First-principles data

With DFT (PBEsol), we obtain for MoPtTi₄ (P4/mmm) a density of states within about 0.4 eV of the Fermi energy of 1.216 states/eV per atom and an ω_max(Γ) of the simulation cell of 299.6 cm^-1.
Calculations on Ge₃PtSr (Fmm2) with HSE06 hybrid DFT yield a density of states within about 0.4 eV of the Fermi energy of 0.275 states/eV per atom.